formula, space group, system, theory, result
orthorhombic Ba₃Rh₉Zn₂In₄, Cmmm, -, DFT (r2SCAN), net magnetic moment μ 0.00 μB per atom
Gd2HgO4, P-3m1, -, DFT (r2SCAN), heat of formation -2.81 eV/atom
orthorhombic TbBeSi₂, Cmcm, -, DFT-PBE, heat of formation -0.41 eV/atom
V3Os4Si, Im-3m, -, DFT (r2SCAN), volume 13.4 Å³/atom
tetragonal LiSiBO₄, I4̄, nonmagnetic calculation, DFT (r2SCAN), heat of formation -2.77 eV/atom
CuNi2O4, P2/m, -, DFT (r2SCAN), volume 10.1 Å³/atom
monoclinic CsMgAsO₄, P2₁/c, -, "G0W0@r2SCAN, before the exciton", theoretical G0W0 band gap without excitonic effects 7.30 eV
hexagonal KCo₂Zn₉, P6/mmm, -, "a learned potential, which relaxed it where DFT didn't", MLIP equilibrium volume V_0 17.73 Å³/atom; ML-potential formation energy at its own relaxed geometry 0.087 eV/atom; MLIP E_hull (MLIP-relaxed structure) 176 meV atom⁻¹
LaZrAs4, Pmn21, -, DFT (r2SCAN), net magnetic moment μ 0.00 μB per atom
CaNiSb, P4/nmm, -, r2SCAN+rVV10, net magnetic moment μ 0.00 μB per atom
tetragonal Li₄Cu₂Te₃, I4/mmm, -, r2SCAN+rVV10, heat of formation -0.73 eV/atom
K2AgCuO4, Amm2, -, DFT (r2SCAN), shear modulus μ 17 GPa; Young's modulus of elasticity 45 GPa
hexagonal Hf₆IrAs₂, P6̄2m, -, DFT (r2SCAN), volume 19.3 Å³/atom
triclinic bromine(I) chloride (BrCl), P1̄, -, r2SCAN+rVV10, heat of formation -0.03 eV/atom
monoclinic Na₃BaIO₆, C2, -, DFT (r2SCAN), theoretical electronic band gap 2.48 eV
TlFe3S3, P-3, -, r2SCAN+rVV10, D_calc 5.78 g/cm^3; energy relative to the most stable decomposition products 48 meV atom⁻¹; cohesive energy of the solid 4.21 eV/atom